Calculated properties

When aqueous Hf-O scission with HF as the etching species (Hf(OH)F$_{2}$-OHf(OH)$_{3}$ cluster for HfO$_{2}$) (3 additional explicit water molecules, 1 M etchant, pathway in which the metal first binds the incoming group) is calculated with LC-ωPBE-D3(BJ)/SMD//B3LYP-D4 (remark: this method missed its lab check; includes the metal's uptake of water; the metal may hold too few waters; forms with a further bridge, which can be much lower, were left out), the G$_{rel}$ of the reactant complex (RC) at 25 °C, with the infinitely separated reactants set to zero is -102.1 kJ mol⁻¹, the G(TS1) − G(separated reactants) for Hf–F bond formation with H transfer at 25 °C is -83.5 kJ mol⁻¹, the ΔG(INT) relative to isolated reactants (bond unbroken, new metal-bound group other than H₂O, T = 25 °C) is -169.5 kJ mol⁻¹, the free energy of the second transition state (Hf–O bond breaking) relative to the isolated reactants at 25 °C is -104.4 kJ mol⁻¹ and the ΔG(separated reactants → product complex) at 25 °C is -125.5 kJ mol⁻¹.
When Ge–Ge bond rupture on OH⁻ attack in aqueous medium (germanium represented by the cluster GeH$_{2}$(GeH$_{3}$)–GeH$_{3}$) (direct mechanism with no adduct intermediate, 6 additional explicit waters, etchant concentration 1 mol/L) is calculated with PBE0-D3(BJ)/SMD//B3LYP-D4 (remark: this method missed its lab check), the G$_{rel}$ of the reactant complex (RC) at 25 °C, with the infinitely separated reactants set to zero is 24.6 kJ mol⁻¹, the relative Gibbs energy ΔG of the intermediate (bond cleaved, incoming group bound to the central atom, 25 °C, separated reactants as zero) is 82.5 kJ mol⁻¹, the ΔG(separated reactants → TS2) at 25 °C (H transfer) is 103.8 kJ mol⁻¹ and the ΔG(separated reactants → product complex) at 25 °C is 45.5 kJ mol⁻¹.